First-principles data

| Crystal | Symmetry | System | Functional | Result |
|---|---|---|---|---|
| Li1 Se8 | C2/m | - | HSE06+D3(BJ) | N(E) within ~0.4 eV of EF 0.208 states/eV per atom |
| Al8 Co1 Fe1 Ti2 | I4/mmm | - | WC | N(E) within ~0.4 eV of EF 0.458 states/eV per atom; electron spin polarization in an energy window around EF 10.37 %; largest atomic spin magnetic moment 0.803 μB |
| NiPtPd8Bi2 | C2/m | at 6 GPa | HSE06 | N(E) within ~0.4 eV of EF 0.488 states/eV per atom |
| Ti4C | Pm-3m | - | GGA-PBEsol | N(E) within ~0.4 eV of EF 1.389 states/eV per atom; max. Γ phonon freq. (computed cell) 628.9 cm-1 |